Calculated properties

With r²SCAN, we obtain for LaNiP (P63/mmc) an average volume of lanthanum atoms by Bader partitioning of 20.8 Å^3, an average volume of nickel atoms by Bader partitioning of 15.4 Å^3 and an average volume of phosphorus atoms by Bader partitioning of 21.3 Å^3.